DFT results

| Compound | Symmetry | Method | Result |
|---|---|---|---|
| Ga2K2O2TeS | Pmm2, No. 25 | LDA | DOS within ~0.2 eV of EF 0.169 states/eV per atom |
| Cu2NiTi | F-43m, No. 216 | LDA | DOS within ~0.2 eV of EF 0.874 states/eV per atom; average Fermi velocity 3.300 10⁵ m/s |
| TiZr4LiGe4 | P4/m, No. 83 | rMS-RPBEl | DOS within ~0.2 eV of EF 0.483 states/eV per atom |
| Ni3RhPt2 | P3m1 | PBEsol | DOS within ~0.2 eV of EF 1.743 states/eV per atom; spin polarization near EF -49.59 %; maximum spin magnetic moment on a single atom 0.822 μB |